At the harmonic transition-state theory on RPBE//rev-vdW-DF2 level, the reaction Rh(EtCp)(cod)* → Rh(EtCp)* + cod* on Rh(211) precovered with 7.9 O per nm² (1.78 nm² cell, cod: 1,5-cyclooctadiene) (remark: the layer rearranges into a higher form than its reference, and a lower one may exist; DFT didn't follow the whole path; may be too fast, as any rise to the separated fragments isn't counted; the reactant is unbound in this method, so this means little) shows a log10 of the forward rate constant in s⁻¹ (200 °C) of -8.7, a log10 of the forward rate constant in s⁻¹ (300 °C) of -4.7 and a log10 of the forward rate constant in s⁻¹ (400 °C) of -1.9.